Computed values

a fit to the RPA's screening (on r2SCAN's bands) predicts that LiPtRhO4 [#74] has a screening wave vector of 1.39 Å⁻¹. a fit to the RPA's screening (on r2SCAN's bands) predicts that Ca2SnO4 [#55] has a screening wave vector of 1.43 Å⁻¹.